Simulation summary

rev-vdW-DF2 predicts that a bilayer van der Waals heterostructure of MoSe₂ on WSe₂ with parallel alignment and AbA CaC stacking order (sites lettered from the bottom, anions in capitals, strained to a common lattice, in an applied vertical field D/ε0, positive upward, atoms held fixed) (remark: not checked against measurements) has an energy difference ΔE with respect to the AbA BcB stacking order at -2 V/nm of 2.28 meV per unit cell, an energy difference ΔE with respect to the AbA BcB stacking order at -1 V/nm of 1.72 meV per unit cell, an energy difference ΔE with respect to the AbA BcB stacking order at -0.4 V/nm of 1.39 meV per unit cell, an energy difference ΔE with respect to the AbA BcB stacking order at 0 V/nm of 1.17 meV per unit cell, an energy difference ΔE with respect to the AbA BcB stacking order at 0.4 V/nm of 0.94 meV per unit cell and an energy difference ΔE with respect to the AbA BcB stacking order at 1 V/nm of 0.61 meV per unit cell.
r²SCAN+rVV10 predicts that a bilayer of MoSSe (Se-Mo-S from the bottom) on MoSSe (S-Mo-Se from the bottom) midway between AbA BcB and AbA CaC stacking (sites lettered from the bottom, anions in capitals, in an applied vertical field D/ε0, positive upward, atoms held fixed) (remark: not checked against measurements) has an energy difference ΔE with respect to the AbA BcB stacking order at -2 V/nm of 13.57 meV per unit cell, an energy difference ΔE with respect to the AbA BcB stacking order at -1 V/nm of 13.40 meV per unit cell, an energy difference ΔE with respect to the AbA BcB stacking order at -0.4 V/nm of 13.29 meV per unit cell, an energy difference ΔE with respect to the AbA BcB stacking order at 0 V/nm of 13.22 meV per unit cell, an energy difference ΔE with respect to the AbA BcB stacking order at 0.4 V/nm of 13.15 meV per unit cell and an energy difference ΔE with respect to the AbA BcB stacking order at 1 V/nm of 13.04 meV per unit cell.
DFT-LDA predicts that a parallel WSe₂ bilayer at 50% of the in-plane displacement from AbA BcB to AbA CaC (sites lettered from the bottom, anions in capitals, in an applied vertical field D/ε0, positive upward, atoms held fixed) (remark: not checked against measurements) has an energy difference ΔE with respect to the AbA BcB stacking order at -2 V/nm of 19.24 meV per unit cell, an energy difference ΔE with respect to the AbA BcB stacking order at -1 V/nm of 18.93 meV per unit cell, an energy difference ΔE with respect to the AbA BcB stacking order at -0.4 V/nm of 18.73 meV per unit cell, an energy difference ΔE with respect to the AbA BcB stacking order at 0 V/nm of 18.60 meV per unit cell, an energy difference ΔE with respect to the AbA BcB stacking order at 0.4 V/nm of 18.46 meV per unit cell and an energy difference ΔE with respect to the AbA BcB stacking order at 1 V/nm of 18.25 meV per unit cell.
r²SCAN+rVV10 predicts that a parallel bilayer of MoSe2 midway between AbA BcB and AbA CaC stacking (sites lettered from the bottom, anions in capitals, in an applied vertical field D/ε0, positive upward, atoms held fixed) (remark: not checked against measurements) has an energy difference ΔE with respect to the AbA BcB stacking order at -2 V/nm of 15.62 meV per unit cell, an energy difference ΔE with respect to the AbA BcB stacking order at -1 V/nm of 15.38 meV per unit cell, an energy difference ΔE with respect to the AbA BcB stacking order at -0.4 V/nm of 15.23 meV per unit cell, an energy difference ΔE with respect to the AbA BcB stacking order at 0 V/nm of 15.13 meV per unit cell, an energy difference ΔE with respect to the AbA BcB stacking order at 0.4 V/nm of 15.03 meV per unit cell and an energy difference ΔE with respect to the AbA BcB stacking order at 1 V/nm of 14.88 meV per unit cell.
rev-vdW-DF2 predicts that a bilayer of WSSe (S-W-Se from the bottom) on WSSe (Se-W-S from the bottom) midway between AbA BcB and AbA CaC stacking (sites lettered from the bottom, anions in capitals, in an applied vertical field D/ε0, positive upward, atoms held fixed) (remark: not checked against measurements) has an energy difference ΔE with respect to the AbA BcB stacking order at -2 V/nm of 17.52 meV per unit cell, an energy difference ΔE with respect to the AbA BcB stacking order at -1 V/nm of 17.17 meV per unit cell, an energy difference ΔE with respect to the AbA BcB stacking order at -0.4 V/nm of 16.96 meV per unit cell, an energy difference ΔE with respect to the AbA BcB stacking order at 0 V/nm of 16.81 meV per unit cell, an energy difference ΔE with respect to the AbA BcB stacking order at 0.4 V/nm of 16.66 meV per unit cell and an energy difference ΔE with respect to the AbA BcB stacking order at 1 V/nm of 16.44 meV per unit cell.